orthorhombic Ga$_{2}$Al$_{2}$P$_{3}$As (space group Amm2, no. 38), neutral missing As atom, 32-atom cell by LDA (remark: doubtful) → net spin moment of the cell 0.000 μB, largest spin moment on one atom 0.000 μB